DFT results

[r²SCAN on HSE06 geometries] wurtzite GaN [P63mc], Be on Ga's site next to In on Ga's site, charge 0, spin 1/2, about C1 symmetry, nucleus: Ga with 4 N at 1.93 to 1.95 Å, 1.94 Å from the atom with the most spin: e²qQ/h for ⁶⁹Ga = 13.5 MHz, net unpaired spin inside the atomic Voronoi polyhedron = -0.006 electrons